DFT results

| compound | symmetry | theory | reflectance (450 nm) [%] | reflectance (550 nm) [%] | reflectance (633 nm) [%] | reflectance (650 nm) [%] |
|---|---|---|---|---|---|---|
| Pd3Ag2As2 | C2/m, monoclinic | r2SCAN | 46 | 53 | 58 | 59 |
| Chevrel phase LiMo6Se8 | - | r2SCAN | 38 | 41 | 40 | 39 |
| GdScZn4 | P6/mmm | r2SCAN | 44 | 48 | 57 | 58 |
| Cu10ZnAl6 | P-31m, trigonal | r2SCAN | 62 | 60 | 56 | 57 |
| Ag15InGa4 | P4/mmm, tetragonal | r2SCAN | 65 | 89 | 90 | 90 |
| Ca2YZn3 | P4/mmm, tetragonal | r2SCAN | 51 | 50 | 51 | 51 |
| YbCu4In | F-43m, cubic | r2SCAN | 58 | 69 | 59 | 56 |
| BaNi2AsP | I4mm, tetragonal | r2SCAN | 31 | 32 | 38 | 39 |
| Ba2Pd3SnSb4 | P-4m2, tetragonal | r²SCAN+rVV10 | 43 | 45 | 48 | 48 |
| Sr2CaGeO | P4/mmm, tetragonal | r2SCAN | 36 | 35 | 35 | 35 |
| Sr2Pd2Sb3 | Cmcm | r²SCAN+rVV10 | 38 | 46 | 48 | 48 |
| Ca2AuZn | Amm2 | r2SCAN | 52 | 65 | 74 | 74 |
| TiSiTe | P4/nmm, tetragonal | r²SCAN+rVV10 | 42 | 43 | 46 | 45 |
| PdAu2In2 | R-3m, rhombohedral | r2SCAN | 59 | 59 | 60 | 61 |
| Mg8PtAg2 | C2/m | r2SCAN | 73 | 78 | 73 | 71 |
| Co2RhTe6 | C2/m, monoclinic | r2SCAN | 50 | 55 | 55 | 55 |
| Pd2AlSn | P4/mmm, tetragonal | r2SCAN | 56 | 66 | 68 | 68 |
| Ti4Mo3Ir | Pmmm, orthorhombic | r2SCAN | 53 | 56 | 58 | 58 |
| La2Pd6Sn | P-3m1 | r2SCAN | 49 | 50 | 54 | 53 |
| Mg4Pt7Ga6 | Im-3m, cubic | r2SCAN | 51 | 47 | 54 | 55 |
| SrIr2Sn2 | I4/mmm | r2SCAN | 39 | 41 | 47 | 47 |
| Ca4Au3Bi | I4/mmm, tetragonal | r2SCAN | 52 | 65 | 68 | 69 |
| YCuIn4 | Cmcm, orthorhombic | r2SCAN | 67 | 67 | 68 | 68 |
| Sc2IrPt | P4/mmm, tetragonal | r2SCAN | 27 | 51 | 62 | 64 |